P6₃mc phase of ZnO with 2.08% of its zinc atoms replaced by antimony (8.8×10²⁰ cm⁻³), periodic dopant array, charge state q = 0, cell fixed to the undoped r2SCAN lattice, local symmetry 3m, no SOC / HSE06 on r²SCAN geometries (remark: not checked against measurements; another form is close in energy, and other methods may prefer it) / height of the Fermi level above the conduction band bottom for rigid-band doping of the pure crystal to the same free-electron density: 1.011 eV / N(E_F) of the undoped host with rigid bands filled to the same electron concentration: 1.7e+21 per eV per cm³